Computed values

Formula  Symmetry  Case  Theory  Remark  Result
lanthanum nickel silicide LaNi2Si  Pmmn  -  r2SCAN  -  electronic density of states near the Fermi level (within about 0.2 eV) 0.856 states/eV per atom
MgHfPdIn intermetallic  F-43m  -  HSE06  -  electronic density of states near the Fermi level (within about 0.2 eV) 0.359 states/eV per atom; Voigt–Reuss–Hill shear modulus 29.86 GPa; modulus of elasticity (Hill average) 81.71 GPa; elastic stiffness constant C11 119.1 GPa; elastic stiffness constant C12 95.27 GPa; elastic stiffness constant C44 54.31 GPa
Ta5W intermetallic  P-3m1  at 4 GPa  rSCAN  -  electronic density of states near the Fermi level (within about 0.2 eV) 1.082 states/eV per atom
molybdenum tin antimonide Mo2Sn3Sb  Fmm2  -  PBEsol  -  electronic density of states near the Fermi level (within about 0.2 eV) 0.503 states/eV per atom
CaAuZn2  R3m  -  r2SCAN  -  electronic density of states near the Fermi level (within about 0.2 eV) 0.447 states/eV per atom; Fermi velocity averaged over the Fermi surface 7.449 10⁵ m/s; polarization-averaged intraband plasma energy 6.400 eV; ħω_p,ab 7.198 eV; intraband plasma energy for polarisation parallel to the c axis 4.391 eV; ρ × λ (directional average) 11.07 10⁻¹⁶ Ω m²
In2Sc2Zr  I4/mmm  -  r²SCAN+SOC  -  electronic density of states near the Fermi level (within about 0.2 eV) 1.018 states/eV per atom
Zr3SSeTe4  P3m1  (0001) plane strained biaxially by +2%  r2SCAN  -  electronic density of states near the Fermi level (within about 0.2 eV) 0.115 states/eV per atom
Co2Ge2Si  P-3m1  -  LDA  -  electronic density of states near the Fermi level (within about 0.2 eV) 0.473 states/eV per atom
Ti6ZnAs2  P-62m  -  r2SCAN  -  electronic density of states near the Fermi level (within about 0.2 eV) 0.668 states/eV per atom
FeCo4Ga3 intermetallic  P4/mmm  -  rev-vdW-DF2  -  electronic density of states near the Fermi level (within about 0.2 eV) 0.565 states/eV per atom; spin polarization ratio near the Fermi energy 3.47 %; maximum spin magnetic moment on a single atom 2.737 Bohr magnetons
SrAu2Cd intermetallic  R-3m  lattice fixed to that of SrAu2In  LDA  -  electronic density of states near the Fermi level (within about 0.2 eV) 0.388 states/eV per atom; Fermi velocity averaged over the Fermi surface 8.584 10⁵ m/s
TiNbMoGa intermetallic  P4mm  -  HSE06  -  electronic density of states near the Fermi level (within about 0.2 eV) 0.249 states/eV per atom; Fermi velocity averaged over the Fermi surface 3.013 10⁵ m/s; Voigt–Reuss–Hill shear modulus 89.26 GPa; modulus of elasticity (Hill average) 228.9 GPa; elastic stiffness constant C11 312.3 GPa; elastic stiffness constant C12 116.4 GPa
Nb3Mo2Co intermetallic  P4/mmm  -  HSE06  -  electronic density of states near the Fermi level (within about 0.2 eV) 0.527 states/eV per atom; Voigt–Reuss–Hill shear modulus 55.36 GPa; modulus of elasticity (Hill average) 153.4 GPa; elastic stiffness constant C11 396.3 GPa; elastic stiffness constant C12 163.2 GPa; elastic stiffness constant C13 121.9 GPa
zirconium gallium phosphide Zr2GaP  R-3m  -  HSE12  -  electronic density of states near the Fermi level (within about 0.2 eV) 0.196 states/eV per atom; Fermi velocity averaged over the Fermi surface 4.688 10⁵ m/s
NiCuIn4 intermetallic  I422  -  HSE06  doubtful  electronic density of states near the Fermi level (within about 0.2 eV) 0.347 states/eV per atom
Y2SiSe  I4_1/amd  -  LAK  -  electronic density of states near the Fermi level (within about 0.2 eV) 0.113 states/eV per atom
zirconium tungsten cobalt silicide ZrWCoSi2  I-4m2  (110) plane strained biaxially by +3%  PBEsol  -  electronic density of states near the Fermi level (within about 0.2 eV) 0.879 states/eV per atom; spin polarization ratio near the Fermi energy -30.48 %; maximum spin magnetic moment on a single atom 0.991 Bohr magnetons; E_strained − E_unstrained 28.28 meV atom⁻¹; mean in-plane stress σ∥ (positive = tensile) 9.725 GPa
ZnHfBi  P4/nmm  -  vdW-DF2  -  electronic density of states near the Fermi level (within about 0.2 eV) 0.511 states/eV per atom
strontium manganese phosphide SrMn2P2  P-3m1  -  PBEsol+U+SOC  -  electronic density of states near the Fermi level (within about 0.2 eV) 0.678 states/eV per atom; maximum spin magnetic moment on a single atom 1.786 Bohr magnetons; maximum absolute local orbital moment 0.010 Bohr magnetons
Co3Si  P63/mmc  +3% biaxial strain in the (10-10) plane  rSCAN  -  electronic density of states near the Fermi level (within about 0.2 eV) 1.004 states/eV per atom
lanthanum copper telluride LaCuTe  P4/nmm  lattice fixed to that of LaAuTe  HSE06  -  electronic density of states near the Fermi level (within about 0.2 eV) 0.135 states/eV per atom
TaVGa2 intermetallic  Amm2  (001) plane strained biaxially by +1.6%  PBEsol  -  electronic density of states near the Fermi level (within about 0.2 eV) 0.377 states/eV per atom; Fermi velocity averaged over the Fermi surface 3.303 10⁵ m/s; E_strained − E_unstrained 6.306 meV atom⁻¹; mean in-plane stress σ∥ (positive = tensile) 4.222 GPa
calcium nickel silicide CaNiSi2  P6_3/mmc  -  r2SCAN  -  electronic density of states near the Fermi level (within about 0.2 eV) 0.293 states/eV per atom
MgY3S  Pm-3m  -  r2SCAN  -  electronic density of states near the Fermi level (within about 0.2 eV) 0.640 states/eV per atom